Calculated properties

Formula & System & Theory & Remark & +1/0 CTL relative to the Si₀.₇₅Ge₀.₂₅ VBM [eV] \\
\hline
P on Si's site with added H near the interface of HfO2/SiO2 on Si0.75Ge0.25(001) strained to Si & 3.1 Å below interface 1 on the Si₀.₇₅Ge₀.₂₅ side, top SiO₂/Si₀.₇₅Ge₀.₂₅(001) interface & HISS & one site in one model; one charge is only metastable; the passivant doesn't stay bonded at the defect; its depth differs with its charge; the same calculation in HSE06 missed its lab check & -0.26 \\
O3≡Si• dangling bond near the SiO₂/Si₀.₇₅Ge₀.₂₅(001) interface, with the Si₀.₇₅Ge₀.₂₅ pseudomorphically strained to Si & d_int = 3.6 Å (in a-SiO₂, from interface #2) & HISS & one site in one model; the same calculation in HSE06 missed its lab check & 0.01 \\